Calculated properties

Task: estimate the PBEsol ΔSCF on r2SCAN geometries result for an added Cl atom (bonded to 3 Ti at 2.43 to 2.56 Å and 3 Zr at 2.52 to 3.10 Å; 1.6 Å into the orthorhombic Hf0.5Zr0.5O2 from the electrode's outer plane that the polarization points away from) at Cl on O's site (1.6 Å into the orthorhombic Hf0.5Zr0.5O2 from the electrode's outer plane that the polarization points away from) in a stack of orthorhombic Hf₀.₅Zr₀.₅O₂ slab between the (111) surfaces of two TiN electrodes, with a further 5.6 O atoms per square nanometre (remark: atoms' shifts narrowly missed their lab check; one small model of the interface; the oxide has a head-to-head domain wall; the oxide's binding energies are probably too high).
Answer: Cl 2p3/2 binding energy relative to the Fermi level, calibrated to one measured line 201.12 eV

Q: What does harmonic transition-state theory on RPBE//rev-vdW-DF2 give for scission of chemisorbed SiF into F and Si adatoms on Si-terminated NiSi₂(111)?
A: The log₁₀ of the forward rate constant k_f (s⁻¹) at 200 °C is 7.1, the log₁₀ of the forward rate constant k_f (s⁻¹) at 300 °C is 8.1, the log₁₀ of the forward rate constant k_f (s⁻¹) at 400 °C is 8.7 and the log10 of the reverse rate constant in s⁻¹ at 300 °C, per site at unit coverages is 2.6.

Task: estimate the rev-vdW-DF2//r2SCAN+rVV10 result for the reaction SiH4(g) + Cl* → H* + SiH3Cl(g) (exchange with a surface group; the two bonds swap partners) at a surface Ge atom next to Si on chlorine-passivated silicon (001) surface with 2×1 periodicity (cell cross-section 2.36 nm² parallel to the surface) (remark: not checked against measurements).
Answer: E_ads before reaction (negative = bound) -0.13 eV

Task: estimate the DD-PBE0 on HSE06 geometries result for a silicon vacancy complexed with interstitial lithium (V_Si–Liᵢ) in diamond cubic Si (charge +1, spin 1, about Cs symmetry, nucleus: Si with 3 Si at 2.35 to 2.36 Å, 3.97 Å from the atom with the most spin) (remark: rough, as it's sensitive to the k-mesh; the isotropic part lacks core polarization).
Answer: ²⁹Si isotropic hyperfine coupling constant 3.84 MHz and b(²⁹Si) (A∥ = a + 2b) 4.97 MHz

Q: What does r2SCAN+rVV10//rev-vdW-DF2 give for the reaction MoO(PhEt)* → Mo(PhEt)* + O* on Mo(321) (PhEt: ethylbenzene) (remark: the same calculation in rev-vdW-DF2 missed its lab check)?
A: The E_a from the adsorbed reactant is 1.02 eV.

Q: What does B3LYP-D4/C-PCM give for the second transition state in the aqueous cleavage of the Ge-H bond of Ge(SiH3)2F-H (a cluster model of SiGe) by water (3 further explicit waters, in pure water, associative path; at this point: Ge-H breaks and 4 H transfers)?
A: The Ge–H distance to the leaving group is 1.842 Å and the imaginary frequency magnitude is 914 1/cm.

Q: What does r2SCAN give for an In atom (bonded to 5 O; to 6 O without the defect; 2.36 Å from the defect) at an O vacancy holding two H (charge +2; as one H on metal and a hydroxyl; the missing O was bonded to 3 In and 1 Ga; nearest metals In at 2.1 Å, In at 2.2 Å, Ga at 2.3 Å, In at 2.4 Å and Ga at 3.4 Å) in amorphous-phase InGaZnO₄ (remark: such values missed their lab check, which had only other elements; a learned potential made the glass)?
A: The indium-115 quadrupolar coupling C_Q is -120 MHz and the EFG asymmetry parameter η is 0.28.

Q: What does HSE06 give for substitutional arsenic on the oxygen site (As_O) in α-Ga₂O₃ in No. 167 (remark: the host's gap may be too narrow; not checked against measurements)?
A: The charge-state transition level (+1/+3) referenced to the VBM is 2.87 eV, the charge-state transition level (+1/+3) under the CBM is 1.77 eV, the charge-state transition level (−1/+1) referenced to the VBM is 3.40 eV and the charge-state transition level (−1/+1) under the CBM is 1.24 eV.

Task: estimate the LAK on r2SCAN geometries result for an O atom (bonded to 1 In, 1 Ga and 1 Zn; 3.32 Å from the defect) at an O vacancy holding one H (charge -1; as H on metal; the missing O was bonded to 2 In and 1 Ga; nearest metals Ga at 1.7 Å, In at 2.1 Å, Zn at 2.7 Å, In at 3.4 Å and Zn at 3.5 Å) in amorphous oxide with a metal composition of In:Ga:Zn = 4:2:3 (remark: such values missed their lab check; a learned potential made the glass; it may ionize in a larger cell; metals trap two of the electrons, and in HSE06 such forms are almost never as stable as charge +1; includes a lasting rearrangement of the glass).
Answer: ¹⁷O quadrupole coupling C_Q (eQV_zz/h) 6.14 MHz

Task: estimate the ωB97M-V with measured sublimation enthalpies and rev-vdW-DF2's formation energy of the solid result for the reaction Ta(N(CH3)2)5(g) + 3/2 [Al(N(CH3)2)3]2(g) → Al3Ta(s) + 9/2 HN(CH3)2(g) + 19/2 CH3NCH2(g) + 5/2 H2(g) (remark: this method missed its lab check).
Answer: ΔH_rxn(298 K) 15.94 eV

Task: estimate the RPBE//r2SCAN+rVV10 result for the removal of one surface atom as LaF3(g) on reconstructed hydroxylated hexagonal La₂O₃(0001) (OH-terminated) with 10.0 OH/nm² replaced by F (simulation cell with a 1.20 nm² cross-section parallel to the surface) (remark: not checked against measurements; a rebuilt layer, which a real surface needn't reach; an upper bound).
Answer: ΔE_rem (minimum over sites found, any ligands supplied by the surface) 3.15 eV

Task: estimate the transition-state theory on r2SCAN+rVV10 result for tetrakis(dimethylamido)hafnium adsorbed on a full inhibitor layer of 3-hexyne (bound by hexyne → C6H9* + ½ H2; 3.4 per nm²), less one molecule per cell, on clean (110) facet of W (A = 1.48 nm², P = 10 Pa) (remark: not checked against measurements; with estimated vibrations).
Answer: lg θ_eq for molecular adsorption at 250 °C, with no reactions considered -7.6